DFT results

formula  symmetry  system  functional  remark  result
CoWP  No. 62  -  RPBE  -  mean density of states in a window of roughly ±0.4 eV centred on E_F 0.631 states/eV per atom
WSTe  No. 160  -  BLYP  -  calculated E_gap 0.55 eV
Ru2B3  P63/mmc  (10-10) surface, 5.0 Å film  DFT (PBEsol)  -  work function φ 5.17 eV
Ge3Si3N8  No. 174  indium substituting for germanium (In(Ge)), 1/6 substitution  DFT (PBE)  doubtful: the moment doesn't fit the electron count, so bands are partly filled on this k-mesh  net μ_spin per cell 0.726 Bohr magnetons; largest atomic spin magnetic moment 0.315 Bohr magnetons
WSSe  R3m  sheet, 4 layers  DFT (PBEsol)  doubtful  conduction band minimum below the vacuum level 5.62 eV
MnCoPdNi  No. 25  (110) surface, 4.2 Å thin film  DFT (PBEsol)  -  spin polarization around the Fermi energy -62.81 %; largest atomic spin magnetic moment 3.702 Bohr magnetons
PtPdAuIn  No. 25  (110) surface, 7.1 Å thin film  DFT (PBE)  -  work function φ 4.81 eV
trigonal BaSi2  P-3m1  neutral Si interstitial, 54-atom cell, Si-rich  DFT (PBE)  -  defect formation enthalpy ΔH_f 2.53 eV